bare alpha-Al2O3 (1-102), surface Al atom (bonded to 5 O, and to S of the adsorbate; level with the adsorbate-free surface's top heavy atom) beside reacted H2S (split into SH (on Al) and H (on O)), surface coverage 0.82 nm⁻²
functional: r²SCAN ΔSCF on r²SCAN+rVV10 geometries
remark: its lab check passed, but had no case like this; its calibration, in a metal, may not carry over; other products may be lower
Al 2p3/2 BE (vs. E_vac of the adsorbate-free surface, one-point calibration to experiment): 79.00 eV